compound & symmetry & case & method & result \\
\hline
TlCoVCl$_{6}$ & C2, monoclinic & - & r2SCAN+U+rVV10 shifted to the HSE06 gap & direct absorption onset at α = 1 μm⁻¹ 2.87 eV; theoretical onset energy in excess of the band gap E$_{g}$ 0.13 eV; direct absorption onset at α = 10 μm⁻¹ 4.22 eV; direct optical absorption coefficient α at λ = 589 nm 0.00 per μm; maximum theoretical PV efficiency for a 0.5-micrometer-thick absorber (direct absorption only) 5.6 % \\
Ti$_{5}$NbIn$_{4}$ & P4/mmm, tetragonal & - & r²SCAN & color coordinate L* 77; a* 1; CIELAB yellow-blue coordinate b* 2; CIELAB chroma 2 \\
CaV$_{4}$O$_{4}$(PO$_{4}$)$_{4}$ & P-1, triclinic & - & HSE & maximum absolute local magnetic moment on V (atomic-sphere integration) 0.77 μB \\
Ba2Pd6GaGe & C2/m & - & r²SCAN & resistivity × MFP, worst axis 30.7 ×10⁻¹⁶ Ω m² \\
Ba$_{4}$BiTe$_{2}$Cl & I4/mmm, tetragonal & - & r2SCAN+rVV10 & n-type DOS effective mass 0.76 mₑ; N$_{c}$ at 300 K 1.6e+19 cm^-3; energy separation between the two lowest conduction bands 0.00 eV; hole effective mass 0.41 mₑ; hole DOS effective mass 0.67 mₑ; effective density of states for holes at T = 300 K 1.4e+19 cm^-3 \\
Y$_{3}$Pd$_{2}$Ga$_{4}$ & C2/m, monoclinic & - & r²SCAN & electronic density of states at the Fermi level N(E$_{F}$) 0.49 per eV per atom \\
TbAsO4 & I41/amd & - & r²SCAN & average atomic basin volume of terbium from Bader analysis 13.2 Å³; average atomic basin volume of arsenic from Bader analysis 7.6 Å³; average atomic basin volume of oxygen from Bader analysis 14.6 Å³ \\
GePoO$_{4}$ & I4$_{1}$/amd, tetragonal & - & r²SCAN & electron occupation of the 2p subshell per oxygen atom 5.0; normalized first moment of the occupied O 2p projected density of states about the VBM -2.64 eV \\
C$_{26}$H$_{28}$N$_{4}$O$_{10}$ & P-1, triclinic & - & r2SCAN+rVV10 & formation enthalpy -0.37 eV per atom \\
BiSb$_{7}$Te$_{12}$ & C2/m, monoclinic & 121Sb Mössbauer spectroscopy & r2SCAN+rVV10 & site-averaged isomer shift δ$_{IS}$ (rel. to InSb) -6.13 mm/s \\
Ce$_{2}$Ni$_{3}$Os & R-3m, rhombohedral & - & r²SCAN & electron occupation of the 5d subshell per cerium atom 2.7; centroid of the occupied Ce 5d PDOS (E$_{F}$ = 0) -2.85 eV; electron occupation of the 4f subshell per cerium atom 1.1; centroid of the occupied Ce 4f PDOS (E$_{F}$ = 0) -1.16 eV; electron occupation of the 3d subshell per nickel atom 8.8; centroid of the occupied Ni 3d PDOS (E$_{F}$ = 0) -2.13 eV \\
C6H4BrNO2 & P21/c & - & r2SCAN+rVV10 & m$_{e}$*[010] 5.2 mₑ; effective mass of conduction electrons along a direction inclined 14° to the reciprocal lattice vector a* 9.2 mₑ; electron mass 14° off the c-axis 31 mₑ \\
PuTiI$_{4}$ & C2/m, monoclinic & - & r2SCAN+U+rVV10 & net spin moment 1.33 μ_B/atom \\
C$_{15}$H$_{11}$ClN$_{4}$ & P-1, triclinic & - & r2SCAN+rVV10 & energy above the hull (EAH) 283 meV per atom; E$_{coh}$ 5.19 eV per atom; mass per unit volume 1.55 g/cc \\
Rb$_{2}$NpO$_{4}$ & I4/mmm, tetragonal & - & r²SCAN & effective mass of electrons in the (001) plane 1.5 mₑ \\
Ba$_{2}$BiBr & R-3m, rhombohedral & - & r2SCAN+rVV10 & d$_{NN}$(Ba–Bi) 3.45 angstrom; d$_{NN}$(Ba–Br) 3.53 angstrom \\
YV6Sn4 & R-3m & - & r²SCAN & volume 18.0 Å3/atom \\
Zn$_{2}$(BO$_{3}$)(OH)·H$_{2}$O & P1, triclinic & - & r2SCAN+rVV10 & d$_{NN}$(H–O) 0.97 angstrom; d$_{NN}$(B–O) 1.37 angstrom; d$_{NN}$(Zn–O) 1.91 angstrom \\
Ca$_{9}$Sn$_{3}$N$_{2}$ & P-3m1, trigonal & - & r²SCAN & bulk modulus B$_{0}$ 44 GPa \\
LaPd8Au4 & I4/mmm & - & r²SCAN & spectral position of the reflectivity minimum 430 nm; reflectance at the dip 51 % \\
Zr$_{2}$FeAu & P4/mmm, tetragonal & - & r²SCAN & C$_{11}$ 176 GPa; C$_{12}$ 88.2 GPa; C$_{13}$ 113 GPa; C$_{33}$ 176 GPa; C$_{44}$ 21.4 GPa; C$_{66}$ 24.7 GPa \\
ordered Ba$_{0.75}$Sr$_{0.05}$Ca$_{0.2}$ & P4/mmm, tetragonal & - & r²SCAN & volume 60.6 Å3/atom \\
Zr$_{3}$TaGa$_{2}$ & Fmm2, orthorhombic & - & r²SCAN & nearest-neighbour Ga–Ga distance 2.66 angstrom; d$_{NN}$(Ta–Ga) 2.80 angstrom; d$_{NN}$(Zr–Ga) 2.82 angstrom \\
ScZr$_{3}$Al$_{8}$ & P3m1, trigonal & - & r²SCAN & unscreened intraband plasma energy 2.37 eV; energy of the lowest plasmon mode 16.12 eV; solar absorptance of an opaque sample 42 %; visible transmittance T$_{vis}$ at a film thickness of 10 nm 18 %; spectral extent of optical hyperbolicity 0.00 eV; mean imaginary dielectric constant ε₂ due to interband transitions at wavelengths of 800 to 2500 nm 42 \\